DFT results

## BaNd2ZnO5 (space group I4/mcm)
HSEsol results
remark: 4f levels left out
calculated band gap: 4.4 eV

## scandium aluminate perovskite
B3LYP results
isotropic shear modulus: 123 GPa
isotropic Young's modulus: 311 GPa
isotropic Poisson's ratio: 0.262
elastic constant C11: 449 GPa
elastic constant C12: 154 GPa
elastic constant C13: 128 GPa
observed: shear modulus = 140 GPa (perovskite, isotropic aggregate)